HSE06 run on O-vacancy–H complex near the interface of HfO2 on SiO2 on Si(001) (model 2), 1.0 Å into the amorphous SiO2 from interface 1, the upper (001) face of Si against SiO2 (remark: one site in one model; shallow levels aren't counted) finished: stable defect charge at EF − EV = 0, with EV that of Si = 1 e, stable charge state at the Si CBM = 0.00 e
HISS run on Si vacancy defect near the (111) Si/SiO2 interface, 1.9 Å into the Si from interface 1, at a site bonded to 4 Si (remark: one site in one model; shallow levels aren't counted; a nearby site is lower; a lower state of another sort isn't counted; the carrier is trapped on other atoms nearby) finished: stable defect charge at EF − EV = 0, with EV that of Si = 1 e, stable charge state at the Si CBM = -2 e
HSE06 run on interstitial Cl atom near the interface of a Si4O5N2 layer on Si(001), 0.1 Å into the Si from interface 2, bonded to 1 Si at charge +1, bonded to 1 Si at charge -1 (remark: one site in one model; shallow levels aren't counted; includes a wider rearrangement of the stack; the defect moves or rebonds away from this site) finished: stable defect charge at EF − EV = 0, with EV that of Si = 1 e, stable charge state at the Si CBM = -1 e
TASK run on V_N–2H complex near the Si2N2O/Si(001) interface, 0.2 Å into the Si from interface 1 (remark: one site in one model; shallow levels aren't counted; the passivant doesn't stay bonded at the defect) finished: stable defect charge at EF − EV = 0, with EV that of Si = 1 e, stable charge state at the Si CBM = -1 e
HSE06 run on O-vacancy center plus extra S in the near-interface region of the HfO2/Si(001) structure, 0.3 Å into the amorphous HfO2 from interface 1, the upper (001) face of Si against HfO2 (remark: one site in one model; shallow levels aren't counted; includes a wider rearrangement of the stack) finished: stable defect charge at EF − EV = 0, with EV that of Si = 2 e, stable charge state at the Si CBM = 0.00 e
HISS run on O vacancy near the interface of ZrO2/SiO2 on the (001) surface of Si, 1.7 Å into the amorphous SiO2 from interface 3, the second interface of SiO2 with ZrO2, at a site bonded to 2 Si (remark: one site in one model; shallow levels aren't counted; includes a wider rearrangement of the stack) finished: stable defect charge at EF − EV = 0, with EV that of Si = 2 e, stable charge state at the Si CBM = 0.00 e
r2SCAN run on a Si vacancy near the interface of Si3N4 on Si(111), 7.0 Å into the Si from interface 1, at a site bonded to 4 Si (remark: one site in one model; shallow levels aren't counted) finished: stable defect charge at EF − EV = 0, with EV that of Si = 0.00 e, stable charge state at the Si CBM = -1 e